Computed values

Formula & Space group & System & Method & Result \\
\hline
Ni3Cu3Sn2 & Amm2 & +1.5% biaxial strain in the (001) plane & DFT-PBEsol & unit cell dimension a 4.310 Å; b-axis length 5.436 Å; length of lattice vector c 9.052 Å; ρ 9.461 g cm⁻³; mean NN distance 2.543 Å; smallest first-neighbour distance of tin 2.623 Å \\
Nb$_2$Ta$_3$Ru$_3$ & R$\bar{3}$m & - & DFT-PBE & unit cell dimension a 6.017 Å; length of lattice vector c 12.88 Å; ρ 12.73 g cm⁻³; mean NN distance 2.761 Å; smallest first-neighbour distance of tantalum 2.761 Å; maximum distance from Ta to its first-shell neighbors 3.009 Å \\
Hf$_5$CN$_4$ & R$\bar{3}$m & - & DFT (LDA) & unit cell dimension a 3.178 Å; length of lattice vector c 38.78 Å; ρ 14.11 g cm⁻³; mean NN distance 2.236 Å \\
BaPbTi$_2$O$_6$ & Imm2 & (001) biaxial strain, ε = -0.5% & DFT-PBE & unit cell dimension a 5.723 Å; b-axis length 7.829 Å; length of lattice vector c 5.884 Å; ρ 6.755 g cm⁻³; mean NN distance 2.016 Å; smallest first-neighbour distance of titanium 1.836 Å \\